pyrochlore yttrium pyrogermanate, wavelength: 193, thickness: 2000, diameter: 50, bias: 3, gap: G0W0, bands: semilocal / AMSET (on r²SCAN's bands) / electron mobility (μ_e) in the PD: 147.5 cm²/Vs / hole mobility in the photodiode: 10.5 cm²/Vs
pyrite-type stannic oxide (Pa-3), wavelength: 248, thickness: 2000, diameter: 50, bias: 3, gap: HSE06, bands: semilocal, shift: 1.9 / AMSET (on r²SCAN's bands) (remark: with an input set by hand) / electron mobility (μ_e) in the PD: 186.0 cm²/Vs / hole mobility in the photodiode: 4.0 cm²/Vs
SnIrTe (tin iridium telluride) (P2_1/c) / AMSET (on HSE06's bands) / electron mobility (μ_e) in the PD: 43.5 cm²/Vs / hole mobility in the photodiode: 392.1 cm²/Vs
germanium diselenide (GeSe2) (Fdd2), wavelength: 470, thickness: 400, diameter: 20, bias: 0.8, gap: G0W0, bands: semilocal / AMSET (on r²SCAN's bands) / electron mobility (μ_e) in the PD: 9.8 cm²/Vs / hole mobility in the photodiode: 1.2 cm²/Vs
BiScO4 (bismuth scandium oxide) (Cmmm), wavelength: 580, thickness: 500, diameter: 5, bias: 0, gap: HSE06, bands: semilocal / AMSET (on r²SCAN's bands) / electron mobility (μ_e) in the PD: 253.4 cm²/Vs / hole mobility in the photodiode: 16.0 cm²/Vs
ordered Mg0.25Hg0.25Zn0.5S (I-4), wavelength: 355, thickness: 2000, diameter: 50, bias: 3, gap: HSE06, bands: semilocal / AMSET (on r²SCAN's bands) / electron mobility (μ_e) in the PD: 142.6 cm²/Vs / hole mobility in the photodiode: 12.8 cm²/Vs
GeSiO4 (I-4) / AMSET (on r²SCAN's bands) / electron mobility (μ_e) in the PD: 55.3 cm²/Vs / hole mobility in the photodiode: 0.7 cm²/Vs
LiSrLaF6 (lithium strontium lanthanum fluoride) (P3), wavelength: 193, thickness: 1000, diameter: 30, bias: 2, gap: HSE06, bands: hse06 / AMSET (on HSE06's bands) / electron mobility (μ_e) in the PD: 5.4 cm²/Vs / hole mobility in the photodiode: 0.9 cm²/Vs
eulytine-type BGO / AMSET (on r²SCAN's bands) / electron mobility (μ_e) in the PD: 10.8 cm²/Vs / hole mobility in the photodiode: 2.5 cm²/Vs
Bi4O7 (P-1) / AMSET (on r²SCAN's bands) / electron mobility (μ_e) in the PD: 9.5 cm²/Vs / hole mobility in the photodiode: 2.1 cm²/Vs
Mg5CdS6 (magnesium cadmium sulfide) (P31m), wavelength: 355, thickness: 2000, diameter: 80, bias: 5, gap: HSE06, bands: semilocal / AMSET (on r²SCAN's bands) / electron mobility (μ_e) in the PD: 120.4 cm²/Vs / hole mobility in the photodiode: 6.5 cm²/Vs
chalcopyrite copper aluminum telluride / AMSET (on r²SCAN's bands) / electron mobility (μ_e) in the PD: 268.9 cm²/Vs / hole mobility in the photodiode: 195.6 cm²/Vs
Ga2Si2O7 (C2/c), wavelength: 193, thickness: 2000, diameter: 80, bias: 5, gap: HSE06, bands: semilocal / AMSET (on r²SCAN's bands) / electron mobility (μ_e) in the PD: 86.1 cm²/Vs / hole mobility in the photodiode: 1.8 cm²/Vs
InSbS3 (Pnma) / AMSET (on r²SCAN's bands) / electron mobility (μ_e) in the PD: 30.1 cm²/Vs / hole mobility in the photodiode: 5.2 cm²/Vs
beta-NaFeO2-type zinc germanium nitride / AMSET (on r²SCAN's bands) / electron mobility (μ_e) in the PD: 951.6 cm²/Vs / hole mobility in the photodiode: 50.6 cm²/Vs
Cu2ZnSiSe2S2 (C2) / AMSET (on r²SCAN's bands) / electron mobility (μ_e) in the PD: 386.1 cm²/Vs / hole mobility in the photodiode: 37.8 cm²/Vs
MgSb2Te4 (R-3m) / AMSET (on HSE06's bands) / electron mobility (μ_e) in the PD: 288.4 cm²/Vs / hole mobility in the photodiode: 109.1 cm²/Vs
stibnite antimony(III) sulfide / AMSET (on r²SCAN's bands) / electron mobility (μ_e) in the PD: 30.7 cm²/Vs / hole mobility in the photodiode: 10.7 cm²/Vs
Na2ZnSi3O8 (P2_1), wavelength: 193, thickness: 2000, diameter: 80, bias: 5, gap: HSE06, bands: semilocal, hole mobility: 0.27 / AMSET (on r²SCAN's bands) (remark: with an input set by hand) / electron mobility (μ_e) in the PD: 20.9 cm²/Vs
Ca4SbBr5 (Cmmm), wavelength: 355, thickness: 2000, diameter: 80, bias: 5, gap: HSE06, bands: semilocal / AMSET (on r²SCAN's bands) / electron mobility (μ_e) in the PD: 14.2 cm²/Vs / hole mobility in the photodiode: 10.5 cm²/Vs
ordered Sb2Se1.5S1.5 (P2_1/m) / AMSET (on HSE06's bands) / electron mobility (μ_e) in the PD: 35.2 cm²/Vs / hole mobility in the photodiode: 10.1 cm²/Vs
InAlSeS2 (Cmc2_1) / AMSET (on r²SCAN's bands) / electron mobility (μ_e) in the PD: 77.5 cm²/Vs / hole mobility in the photodiode: 7.9 cm²/Vs
Hg3HfS2Cl6 (P2_1/c) / AMSET (on r²SCAN's bands) / electron mobility (μ_e) in the PD: 5.5 cm²/Vs / hole mobility in the photodiode: 0.8 cm²/Vs
X2-scandium oxyorthosilicate / AMSET (on r²SCAN's bands) / electron mobility (μ_e) in the PD: 4.0 cm²/Vs / hole mobility in the photodiode: 3.6 cm²/Vs